Computed values

| Compound | Space group | System | Functional | Remark | Result | lab value |
|---|---|---|---|---|---|---|
| indium bismuth oxide (InBiO4) | Cmcm, orthorhombic | - | DFT (LDA) | - | formation energy -1.0 eV per atom | - |
| NbVCN | P-6m2 | - | optB88-vdW | - | calculated band gap 0.0 eV | - |
| Zn6S5Te | Cm, monoclinic | - | r2SCAN+D4 | - | hole mass (harmonic mean over directions) 0.352 m_e | - |
| cadmium gallium bismuth selenide (CdGaBiSe) | R3m, rhombohedral | - | TASK | - | density of states within about 0.2 eV of the Fermi level 0.013 states/eV per atom | - |
| PdTe | Cmcm | - | DFT-r2SCAN | - | density of states within about 0.4 eV of the Fermi level 0.507 states/eV per atom | - |
| MoCo | P4/mmm | +2% biaxial strain in the (001) plane, other dimensions held | DFT-HSE06 | - | lowest optical phonon at the zone centre (negative if imaginary) 159.4 cm⁻¹ | - |
| FeNi4 intermetallic | Immm, orthorhombic | - | r2SCAN+SOC | - | calculated band gap 0.0 eV | - |
| hexagonal WSi2 | P6222 | -0.5% uniaxial strain along [1-100] | DFT-HSE06 | - | calculated band gap 0.5 eV | WSi2 (hexagonal, P6222): band gap 0.4 eV (film, resistivity vs temperature) |
| AgLuSSe | R-3m, rhombohedral | under biaxial strain of +3% in the (11-20) plane | DFT-PBEsol | without LO-TO splitting | highest zone-center phonon frequency 306 cm⁻¹ | - |
| β-Sn | I41/amd, tetragonal | +2.4% (100) biaxial strain, out-of-plane dimension fixed | DFT-r2SCAN | - | mean distance to the nearest neighbour 3.085 Å; shortest distance from Sn to its first shell of neighbours 3.085 Å; longest distance from Sn to its first shell of neighbours 3.272 Å | - |
| ordered Sr0.5Ca0.5Ag2S2 | C2/m, monoclinic | - | PET-OMAD-S+D3(BJ) (machine-learned potential) | - | shear modulus (Hill average) 28.14 GPa; Young's modulus (Hill average) 74.92 GPa; Poisson's ratio (Hill average) 0.331; longitudinal speed of sound in a polycrystal 4.379 km/s; transverse speed of sound in a polycrystal 2.200 km/s; elastic Debye temperature 272.3 K | - |
| niobium boride (NbB2) | I41/amd, tetragonal | - | DFT-PBEsol | - | density of states within about 0.2 eV of the Fermi level 0.329 states/eV per atom; Drude plasma energy (mean over directions) 8.164 eV; Drude plasma energy (in the basal plane) 8.268 eV; Drude plasma energy (along c) 7.952 eV; resistivity times mean free path, ρλ (mean over directions) 6.233 10⁻¹⁶ Ω m²; resistivity times mean free path, ρλ (in the basal plane) 6.088 10⁻¹⁶ Ω m² | - |